DFT results

Formula, System, Method, Remark, "Trap energy ET − EV for the +2/0 transition, with respect to the a-InGaZnO4 valence band [eV]"
an O vacancy near the interface of amorphous SiO2 on amorphous InGaZnO4 (model 2), 1.2 Å into the amorphous InGaZnO4 from interface 1, HSE06 hybrid DFT, one site in one model; one charge is only metastable; the glass itself may hold the carrier; the defect moves or rebonds away from this site; a lower state of another sort isn't counted; an unsure charge correction; a lower structure may be missing; this method missed its lab check, 3.34